compound & space group & method & result \\
\hline
tetragonal SrAuGa$_{3}$ & I4mm & r²SCAN & worst-axis resistivity scaling figure of merit ρ$_{0}$ × λ 17.5 ×10⁻¹⁶ Ω m² \\
Rh8Pd & I4/mmm & r²SCAN & worst-axis resistivity scaling figure of merit ρ$_{0}$ × λ 4.72 ×10⁻¹⁶ Ω m² \\
rhombohedral Y$_{4}$RhPd$_{2}$ & R$\bar{3}$m & r²SCAN & worst-axis resistivity scaling figure of merit ρ$_{0}$ × λ 19.6 ×10⁻¹⁶ Ω m² \\
Sc2MgIn & Cmcm & r²SCAN & worst-axis resistivity scaling figure of merit ρ$_{0}$ × λ 33.7 ×10⁻¹⁶ Ω m² \\
Y3Cu4Sn4 & Immm & r²SCAN & worst-axis resistivity scaling figure of merit ρ$_{0}$ × λ 50.3 ×10⁻¹⁶ Ω m² \\
SrMg2Cu2 & I4/mmm & r²SCAN & worst-axis resistivity scaling figure of merit ρ$_{0}$ × λ 12.3 ×10⁻¹⁶ Ω m² \\
orthorhombic Rh$_{6}$ZnIn$_{5}$ & Cmmm & r²SCAN & worst-axis resistivity scaling figure of merit ρ$_{0}$ × λ 22.5 ×10⁻¹⁶ Ω m² \\
tetragonal Sc$_{2}$HfIr$_{9}$ & P4/mmm & r²SCAN & worst-axis resistivity scaling figure of merit ρ$_{0}$ × λ 7.92 ×10⁻¹⁶ Ω m² \\
ScMg4Zr & Pmmm & r²SCAN & worst-axis resistivity scaling figure of merit ρ$_{0}$ × λ 23.9 ×10⁻¹⁶ Ω m²; spin polarization of the current -20 % \\
monoclinic Ba$_{2}$InGa$_{2}$Sb$_{4}$ & C2/m & r2SCAN+rVV10 & worst-axis resistivity scaling figure of merit ρ$_{0}$ × λ 86.6 ×10⁻¹⁶ Ω m² \\
Sr7Pd2Ag2 & Imm2 & r²SCAN & worst-axis resistivity scaling figure of merit ρ$_{0}$ × λ 32.4 ×10⁻¹⁶ Ω m² \\
tetragonal Ca$_{2}$Rh$_{5}$B$_{2}$Sb & P4/mbm & r²SCAN & worst-axis resistivity scaling figure of merit ρ$_{0}$ × λ 33.5 ×10⁻¹⁶ Ω m² \\
rhombohedral Ca$_{2}$IrCu$_{3}$ & R$\bar{3}$m & r²SCAN & worst-axis resistivity scaling figure of merit ρ$_{0}$ × λ 20.6 ×10⁻¹⁶ Ω m² \\
orthorhombic MnNiPdPt & Pmmm & r²SCAN & worst-axis resistivity scaling figure of merit ρ$_{0}$ × λ 9.81 ×10⁻¹⁶ Ω m²; spin polarization of the current 37 % \\
monoclinic MoFeNi & C2/m & r²SCAN & worst-axis resistivity scaling figure of merit ρ$_{0}$ × λ 12.8 ×10⁻¹⁶ Ω m²; spin polarization of the current 33 % \\
tetragonal Y$_{2}$MgPd & P4/mmm & r²SCAN & worst-axis resistivity scaling figure of merit ρ$_{0}$ × λ 22.0 ×10⁻¹⁶ Ω m² \\
monoclinic Ta$_{6}$CrRu$_{3}$ & P2$_{1}$/m & r²SCAN & worst-axis resistivity scaling figure of merit ρ$_{0}$ × λ 25.2 ×10⁻¹⁶ Ω m² \\
orthorhombic CaAgSn & Imm2 & r²SCAN & worst-axis resistivity scaling figure of merit ρ$_{0}$ × λ 83.4 ×10⁻¹⁶ Ω m² \\
orthorhombic SrAu$_{2}$Sn & Pnma & r²SCAN & worst-axis resistivity scaling figure of merit ρ$_{0}$ × λ 36.8 ×10⁻¹⁶ Ω m² \\
tetragonal La$_{2}$RhPt$_{3}$P$_{4}$ & P$\bar{4}$m2 & r²SCAN & worst-axis resistivity scaling figure of merit ρ$_{0}$ × λ 42.5 ×10⁻¹⁶ Ω m² \\
hexagonal UAuGe & P6$_{3}$/mmc & r²SCAN & worst-axis resistivity scaling figure of merit ρ$_{0}$ × λ 42.3 ×10⁻¹⁶ Ω m² \\
monoclinic Ba$_{3}$Sr$_{7}$In$_{4}$ & C2/m & r²SCAN & worst-axis resistivity scaling figure of merit ρ$_{0}$ × λ 116 ×10⁻¹⁶ Ω m²; spin polarization of the current -98 % \\
monoclinic La$_{6}$Ir$_{2}$TeSe$_{3}$ & C2/m & r2SCAN+rVV10 & worst-axis resistivity scaling figure of merit ρ$_{0}$ × λ 79.0 ×10⁻¹⁶ Ω m² \\
Ta2Pd9Zn & P4/mmm & r²SCAN & worst-axis resistivity scaling figure of merit ρ$_{0}$ × λ 59.2 ×10⁻¹⁶ Ω m² \\
orthorhombic Y$_{2}$CoNiAl$_{4}$ & Amm2 & r²SCAN & worst-axis resistivity scaling figure of merit ρ$_{0}$ × λ 25.1 ×10⁻¹⁶ Ω m² \\
hexagonal Y$_{2}$NiSi$_{3}$ & P6/mmm & r²SCAN & worst-axis resistivity scaling figure of merit ρ$_{0}$ × λ 23.4 ×10⁻¹⁶ Ω m² \\
hexagonal SrAl$_{3}$ & P6$_{3}$/mmc & r²SCAN & worst-axis resistivity scaling figure of merit ρ$_{0}$ × λ 18.9 ×10⁻¹⁶ Ω m² \\
tetragonal Au$_{14}$ZnIn & P4/mmm & r²SCAN & worst-axis resistivity scaling figure of merit ρ$_{0}$ × λ 10.9 ×10⁻¹⁶ Ω m² \\
Y2RhGeSi & C2/m & r²SCAN & worst-axis resistivity scaling figure of merit ρ$_{0}$ × λ 38.9 ×10⁻¹⁶ Ω m²; spin polarization of the current 30 % \\
La5BiTe5 & C2/m & r2SCAN+rVV10 & worst-axis resistivity scaling figure of merit ρ$_{0}$ × λ 42.5 ×10⁻¹⁶ Ω m² \\
rhombohedral ScHf$_{3}$Fe$_{8}$ & R3m & r²SCAN & worst-axis resistivity scaling figure of merit ρ$_{0}$ × λ 18.4 ×10⁻¹⁶ Ω m²; spin polarization of the current 8 % \\
tetragonal FeIr$_{8}$ & I4/mmm & r²SCAN & worst-axis resistivity scaling figure of merit ρ$_{0}$ × λ 8.32 ×10⁻¹⁶ Ω m²; spin polarization of the current -11 % \\